{"formula": "Ba8As4Br3Cl", "sg": "R-3m", "case": "neutral Cl vacancy, Cl-rich", "xc": "r²SCAN+rVV10", "formation energy before relaxation [eV]": 4.88, "total moment difference (final − initial) [Bohr magnetons]": 1}
{"formula": "tetragonal Lu₂BiO₂", "sg": "#139", "case": "neutral O monovacancy, O-rich growth conditions", "xc": "r2SCAN meta-GGA", "formation energy before relaxation [eV]": 6.80}
{"formula": "rhombohedral Ba₃CaRhO₆", "sg": "#167", "case": "neutral Ba monovacancy, Ba-rich growth conditions", "xc": "r2SCAN meta-GGA", "formation energy before relaxation [eV]": 7.78, "total moment difference (final − initial) [Bohr magnetons]": 2}
{"formula": "trigonal ordered Ge₀.₇₅Si₀.₂₅O₂", "sg": "#154", "case": "neutral O monovacancy, 6c position, (x, y, z) = (0.15, 0.45, 0.43), oxygen-rich environment", "xc": "r2SCAN meta-GGA", "formation energy before relaxation [eV]": 4.37, "total moment difference (final − initial) [Bohr magnetons]": 0.0}
{"formula": "Ruddlesden-Popper distrontium iridium tetroxide", "case": "neutral Ir monovacancy, Ir-rich growth conditions", "xc": "r2SCAN meta-GGA", "formation energy before relaxation [eV]": 4.49, "total moment difference (final − initial) [Bohr magnetons]": 3.5}
{"formula": "orthorhombic Sc₂W₃Si₄", "sg": "#62", "case": "neutral W monovacancy, Wyckoff position 8d at (0.17, 0.62, 0.33), in the W-rich limit", "xc": "r2SCAN meta-GGA", "formation energy before relaxation [eV]": 2.17, "total moment difference (final − initial) [Bohr magnetons]": 0.0}
{"formula": "monoclinic Ca₃IrO₆", "sg": "#14", "case": "neutral O monovacancy, 4e site (0.4, 0.22, 0.07), under O-rich conditions", "xc": "r2SCAN meta-GGA", "formation energy before relaxation [eV]": 4.04}
{"formula": "orthorhombic palladium disulfide", "case": "neutral Pd monovacancy, Pd-rich growth conditions", "xc": "r²SCAN+rVV10", "formation energy before relaxation [eV]": 1.48, "total moment difference (final − initial) [Bohr magnetons]": 0.0}
{"formula": "YAl7N8", "sg": "Cm", "case": "neutral Al vacancy, site 2a at 0.51 0 0.02, Al-rich", "xc": "r2SCAN meta-GGA", "formation energy before relaxation [eV]": 10.16, "total moment difference (final − initial) [Bohr magnetons]": 1}
{"formula": "triclinic Cu₄O(PO₄)₂", "sg": "#2", "case": "neutral O monovacancy, Wyckoff position 2i (0.2, 0.78, 0.8), O-rich limit", "xc": "r2SCAN meta-GGA", "formation energy before relaxation [eV]": 3.27, "total moment difference (final − initial) [Bohr magnetons]": 0.0}
{"formula": "perovskite gadolinium scandate", "case": "neutral Sc monovacancy, Sc-rich growth conditions", "xc": "r2SCAN meta-GGA", "formation energy before relaxation [eV]": 15.53, "total moment difference (final − initial) [Bohr magnetons]": 1}
{"formula": "tetragonal Si₂BAs", "sg": "#122", "case": "neutral B monovacancy, B-rich growth conditions", "xc": "r2SCAN meta-GGA", "formation energy before relaxation [eV]": 3.87, "total moment difference (final − initial) [Bohr magnetons]": 0.8}
{"formula": "orthorhombic RuAl₆", "sg": "#63", "case": "neutral Ru monovacancy, Ru-rich growth conditions", "xc": "r2SCAN meta-GGA", "formation energy before relaxation [eV]": 4.22, "total moment difference (final − initial) [Bohr magnetons]": 0.0}
{"formula": "orthorhombic CoNiSi", "sg": "#62", "case": "neutral Ni monovacancy, Ni-rich growth conditions", "xc": "r2SCAN meta-GGA", "formation energy before relaxation [eV]": 1.63, "total moment difference (final − initial) [Bohr magnetons]": 0.2}
{"formula": "orthorhombic Sc₅TiCu₆", "sg": "#71", "case": "neutral Cu monovacancy, Wyckoff position 8l (0, 0.27, 0.16), in the Cu-rich limit", "xc": "r2SCAN meta-GGA", "formation energy before relaxation [eV]": 1.33, "total moment difference (final − initial) [Bohr magnetons]": 0.0}
{"formula": "ullmannite-type IrSbS", "case": "neutral S monovacancy, S-rich growth conditions", "xc": "r2SCAN meta-GGA", "formation energy before relaxation [eV]": 4.08, "total moment difference (final − initial) [Bohr magnetons]": 0.0}
{"formula": "InGa4Sb5", "sg": "R3m", "case": "neutral Sb vacancy, site 3a at 0 0 0.65, Sb-rich", "xc": "r²SCAN+rVV10", "formation energy before relaxation [eV]": 2.77}
{"formula": "orthorhombic nickel monoboride", "sg": "#63", "case": "neutral B monovacancy, B-rich growth conditions", "xc": "r2SCAN meta-GGA", "formation energy before relaxation [eV]": 0.28, "total moment difference (final − initial) [Bohr magnetons]": 0.0}
{"formula": "BaV2O6", "sg": "C222", "case": "neutral V vacancy, site 8l at 0.18 0.43 0.26, V-rich", "xc": "r2SCAN meta-GGA", "formation energy before relaxation [eV]": 16.77, "total moment difference (final − initial) [Bohr magnetons]": 1}
{"formula": "orthorhombic La₆Ni₂Pd", "sg": "#71", "case": "neutral La monovacancy, lanthanum-rich environment, lattice site 8n at (x, y, z) = (0.31, 0.33, 0)", "xc": "r2SCAN meta-GGA", "formation energy before relaxation [eV]": 2.26, "total moment difference (final − initial) [Bohr magnetons]": 0.0}
{"formula": "Y3Pt2Ga9", "sg": "Immm", "case": "neutral Pt vacancy, Pt-rich", "xc": "r2SCAN meta-GGA", "formation energy before relaxation [eV]": 2.57, "total moment difference (final − initial) [Bohr magnetons]": 0.0}
{"formula": "tetragonal PrFeGe₃", "sg": "#107", "case": "neutral Ge monovacancy, under Ge-rich growth conditions, 2a site at x = 0, y = 0, z = 0.56", "xc": "r2SCAN meta-GGA", "formation energy before relaxation [eV]": 1.46, "change in total magnetization ΔM (4f moments not counted) [Bohr magnetons]": 1.5}
{"formula": "CuAu-ordered Ga₀.₅Al₀.₅As", "case": "neutral Ga monovacancy, Ga-rich growth conditions", "xc": "r2SCAN meta-GGA", "formation energy before relaxation [eV]": 4.14}
{"formula": "trigonal Ba₅Nb₄O₁₅", "sg": "#164", "case": "neutral Nb monovacancy, 2c position, (x, y, z) = (0, 0, 0.32), niobium-rich environment", "xc": "r2SCAN meta-GGA", "formation energy before relaxation [eV]": 18.36, "total moment difference (final − initial) [Bohr magnetons]": 1}